At the harmonic transition-state theory on RPBE//rev-vdW-DF2 level, the elementary step IrCl(CO)3* → IrCl(CO)2* + CO* over Ir(111) in the presence of 3.9 preadsorbed C2H5 species per nm² (lateral cell area: 1.03 nm²) (remark: the layer rearranges into a higher form than its reference, and a lower one may exist; may be too fast, as any rise to the separated fragments isn't counted) shows a log10 γ (reaction probability per gas-phase collision with the surface, no blocking by the layer, 300 °C) of -12.5. At the harmonic transition-state theory on r2SCAN+rVV10//rev-vdW-DF2 level, the decomposition of Si3H8* to SiH3SiH2SiH2* + H* over silicon-terminated TaSi2(10-12) with preadsorbed chlorine (9.2 atoms/nm²) (lateral cell area: 1.53 nm²) (remark: the same calculation in rev-vdW-DF2 missed its lab check on clean surfaces' barriers; the layer has a lower arrangement that the search missed; the surface itself rearranges; the layer rearranges into a higher form than its reference, and a lower one may exist; may include a further rebuilding of the surface; the layer is metastable; getting through the layer probably has a higher barrier) shows a log10 γ (reaction probability per gas-phase collision with the surface, no blocking by the layer, 300 °C) of -11.9. At the harmonic transition-state theory on rev-vdW-DF2 level, C–O bond scission in CO* to give C* and O* on Mo(110) at a precoverage of 6.2 I/nm² (lateral cell area: 1.12 nm²) (remark: this method missed its lab check on clean surfaces' barriers; the barrier may be too high, as the path starts above the reactants' lowest state; any barrier to entering the layer is left out) shows a log10 γ (reaction probability per gas-phase collision with the surface, no blocking by the layer, 300 °C) of -0.1. According to harmonic transition-state theory on optB88-vdW//rev-vdW-DF2, the reaction SiH2Cl2* → SiHCl2* + H* on Si-terminated C54-TiSi2(111) precovered with 5.9 I per nm² (1.36 nm² cell) (remark: the same calculation in rev-vdW-DF2 missed its lab check on clean surfaces' barriers; the layer has a lower arrangement that the search missed; the surface itself rearranges; counts from the reactant's rearranged layer; the top may be too high, as its layer is in a higher form than the reactant's) has a log10 γ (reaction probability per gas-phase collision with the surface, no blocking by the layer, 300 °C) of -10.1. At the harmonic transition-state theory on rev-vdW-DF2 level, the reaction Ru(cod)(CO)3* → Ru(cyclo[CCH2CH2CHCHCH2CH2CH])(CO)3* + H* on Ru(0001) precovered with 1.3 cod per nm² (1.59 nm² cell, cod: 1,5-cyclooctadiene) (remark: this method missed its lab check on clean surfaces' barriers; only an estimate, as no saddle converged; may be too fast, as any rise to the separated fragments isn't counted) shows a log10 γ (reaction probability per gas-phase collision with the surface, no blocking by the layer, 300 °C) of 0.0. At the harmonic transition-state theory on rev-vdW-DF2 level, SiH3CH3* dissociation to SiH2CH3* + H* on the (112) face of Si-terminated tetragonal MoSi2 carrying 1.8 C6H6 per nm² (lateral cell area: 1.65 nm²) (remark: this method missed its lab check on clean surfaces' barriers; any barrier to entering the layer is left out) shows a log10 γ (reaction probability per gas-phase collision with the surface, no blocking by the layer, 300 °C) of -4.3. At the harmonic transition-state theory on RPBE//rev-vdW-DF2 level, the reaction chd* → cyclo[CH2CHCHCHCHCH]* + H* on Rh(111) precovered with 1.9 acac per nm² (1.57 nm² cell, acac: acetylacetonate, chd: 1,3-cyclohexadiene) (remark: any barrier to entering the layer is left out; may be too fast, as any rise to the separated fragments isn't counted) shows a log10 γ (reaction probability per gas-phase collision with the surface, no blocking by the layer, 300 °C) of -8.8. According to harmonic transition-state theory on r2SCAN+rVV10//rev-vdW-DF2, cleavage of SiHCl3* into SiHCl2* and Cl* on CoSi(100) with Co/Si termination and 1.9 preadsorbed EtCp per nm² (lateral cell area: 1.56 nm²) (remark: the same calculation in rev-vdW-DF2 missed its lab check on clean surfaces' barriers; any barrier to entering the layer is left out; DFT didn't follow the whole path; the slab's lower magnetic state isn't used) has a log10 γ (reaction probability per gas-phase collision with the surface, no blocking by the layer, 300 °C) of -0.8. At the harmonic transition-state theory on RPBE//rev-vdW-DF2 level, the reaction Ni(EtCp)2* → Ni(EtCp)* + (EtCp)* on Ni/Si-terminated NiSi(111) precovered with 3.9 CH3 per nm² (lateral cell area: 1.54 nm²) (remark: a lower path may have been missed; any barrier to entering the layer is left out; DFT didn't follow the whole path; may be too fast, as any rise to the separated fragments isn't counted) shows a log10 γ (reaction probability per gas-phase collision with the surface, no blocking by the layer, 300 °C) of -25.5. According to harmonic transition-state theory on RPBE//rev-vdW-DF2, HCl* dissociation to Cl* + H* on Si-terminated NbSi2(10-12) at a preadsorbed O density of 13.7 nm⁻² (lateral cell area: 1.53 nm²) (remark: the layer has a lower arrangement that the search missed; the surface itself rearranges; counts from the reactant's rearranged layer; the top may be too high, as its layer is in a higher form than the reactant's; may include a further rebuilding of the surface; a lower path, on which other bonds change too, may exist; any barrier to entering the layer is left out; no saddle, as the path falls straight to the products) has a log10 γ (reaction probability per gas-phase collision with the surface, no blocking by the layer, 300 °C) of -4.3. At the harmonic transition-state theory on RPBE//rev-vdW-DF2 level, AlCl3* ⟶ AlCl2* + Cl* on a 8.6 nm⁻² Cl-precovered, Al-terminated Al3Ta(110) surface (lateral cell area: 1.4 nm²) (remark: the layer has a lower arrangement that the search missed; the barrier may be far too high, as the path may not begin at the reactant's lowest pose; the surface itself rearranges; may include a further rebuilding of the surface; no saddle, and the path may rise further; may be too fast, as any rise to the separated fragments isn't counted) shows a log10 γ (reaction probability per gas-phase collision with the surface, no blocking by the layer, 300 °C) of -33.1. According to harmonic transition-state theory on RPBE//rev-vdW-DF2, the reaction NiCp(NO)* → Ni(NO)* + (Cp)* on Al/Ni-terminated NiAl(110) precovered with 22.4 Ni per nm² (lateral cell area: 0.94 nm²) (remark: the surface itself rearranges; the layer rearranges into a higher form than its reference, and a lower one may exist; only an estimate, as no saddle converged; may be too fast, as any rise to the separated fragments isn't counted) has a log10 of the reactive sticking coefficient at 300 °C of 0.0. According to harmonic transition-state theory on rev-vdW-DF2, the reaction Co(tmeda)Cl2* → Co(tmeda)Cl* + Cl* on Si-terminated CoSi2(111) precovered with 8.1 H per nm² (1.49 nm² cell, tmeda: tetramethylethylenediamine) (remark: this method missed its lab check on clean surfaces' barriers; the layer has a lower arrangement that the search missed; the barrier may be far too high, as the path may not begin at the reactant's lowest pose; the barrier may be far too high, as the top wasn't joined to the reactant; no saddle, as the path falls straight to the products; may be too fast, as any rise to the separated fragments isn't counted) has a log10 γ (reaction probability per gas-phase collision with the surface, no blocking by the layer, 300 °C) of 0.0. According to harmonic transition-state theory on rev-vdW-DF2, the reaction Si2H6* → SiH3SiH2* + H* on Si-terminated PtSi(011) (axes b < a < c) precovered with 3.8 CH3 per nm² (lateral cell area: 1.58 nm²) (remark: this method missed its lab check on clean surfaces' barriers; any barrier to entering the layer is left out) has a log10 γ (reaction probability per gas-phase collision with the surface, no blocking by the layer, 300 °C) of -1.7. According to harmonic transition-state theory on optB88-vdW//rev-vdW-DF2, the decomposition of SiH2I2* to SiH2I* + I* over silicon-terminated Mo3Si(110) with preadsorbed oxygen (17.0 atoms/nm²) (lateral cell area: 1.35 nm²) (remark: the same calculation in rev-vdW-DF2 missed its lab check on clean surfaces' barriers; the layer has a lower arrangement that the search missed; the surface itself rearranges; counts from the reactant's rearranged layer; the top may be too high, as its layer is in a higher form than the reactant's; the search may have missed a lower arrangement of the layer; may include a further rebuilding of the surface; any barrier to entering the layer is left out; only an estimate, as no saddle converged) has a log10 γ (reaction probability per gas-phase collision with the surface, no blocking by the layer, 300 °C) of -3.3. At the harmonic transition-state theory on rev-vdW-DF2 level, H loss from adsorbed H2O to give OH* and H* on the Al/Rh termination of RhAl(110) after preadsorption of 3.0 AlCl/nm² (lateral cell area: 1.01 nm²) (remark: this method missed its lab check on clean surfaces' barriers; the search may have missed a lower arrangement of the layer; any barrier to entering the layer is left out) shows a log10 γ (reaction probability per gas-phase collision with the surface, no blocking by the layer, 300 °C) of -1.9.